DFT results

r2SCAN predicts that CaSi$_4$O$_9$ (P2$_1$/c) has a total magnetic moment per atom of 0.00 Bohr magnetons per atom.
r2SCAN predicts that Ti$_3$TaN$_2$ (Cmcm) has a total magnetic moment per atom of 0.00 Bohr magnetons per atom.